Crystal  Symmetry  Theory  Result
Pb2PoS  R-3m, rhombohedral  r2SCAN+rVV10  distance between the nearest lead and sulfur atoms 3.01 angstrom; distance between the nearest lead and polonium atoms 3.28 angstrom
SrNiIn  C2/m  r²SCAN  Drude plasma energy ħΩ_p 3.39 eV; rms band velocity at the Fermi level 4.56 ×10⁵ m/s; resistivity–mean free path product (ρλ) 22.1 ×10⁻¹⁶ Ω m²; min. plasma freq. 1.88 eV; Drude plasma energy (maximum over directions) 4.43 eV; figure of merit ρλ along the optimal transport axis 13.7 ×10⁻¹⁶ Ω m²
Y4BCl6  Pbam  r2SCAN+rVV10  DOS at EF 0.33 per eV per atom
Ru2HfSi  Cmcm  r²SCAN  imaginary part of the interband dielectric function at 0.5 eV 25; imaginary part of the interband dielectric function at 0.75 eV 18; imaginary part of the interband dielectric function at 1 eV 18; imaginary part of the interband dielectric function at 1.25 eV 23; imaginary part of the interband dielectric function at 1.5 eV 21; imaginary part of the interband dielectric function at 2 eV 21